{"formula": "β-SiC", "case": "defect pair of a vacancy on the Si sublattice and interstitial H, 3C polytype, charge 0, spin 3/2, about C3v symmetry", "xc": "PBEsol on HSE06 geometries", "remark": "such values missed their lab check; a state with opposed spins is lower; not HSE06's ground state; not corrected for spin contamination", "electron spin dipole-dipole part of the fine-structure parameter D [MHz]": 1028, "spin-spin ZFS parameter abs(ESS) [MHz]": 0.00}
{"formula": "Mo_3 cluster on monolayer MoS2", "case": "unreacted with the surface", "xc": "r2SCAN+rVV10", "remark": "this method missed its lab check; the flat form isn't level", "energy of the heaped or upright form less the flat-lying form [eV]": 0.32}
{"formula": "shorted ferroelectric capacitor with P4mm KNbO3(001) meeting the terminal Ru plane of RuAl(001) at both interfaces", "case": "17 cation planes thick, ending in KO, CsCl-type RuAl strained to fit the film, abrupt single-domain model, at the interface that the polarization points away from", "xc": "r2SCAN+rVV10", "remark": "not checked against measurements; the electrode is strained by up to 5.8%", "interplanar distance from the film's interfacial cation layer to the nearest electrode plane [Å]": 2.47, "buckling Δz of the first electrode plane [Å]": 0.44, "areal Bader charge density of the nearer half of the electrode [e/nm²]": 1.89, "⟨q_Bader⟩ of the film's outermost O atoms [e]": -1.10, "maximum O–cation rumpling at the film's termination (positive for O outward) [Å]": 0.35}
{"formula": "reaction C2H6* → 2 CH3* on Si-terminated tetragonal WSi2(112)", "xc": "harmonic transition-state theory on RPBE//rev-vdW-DF2", "lg(k_rev/s⁻¹) at 300 °C, site-normalised, unit coverages": -15.0, "log10 of the reactive sticking coefficient at 300 °C": -19.6}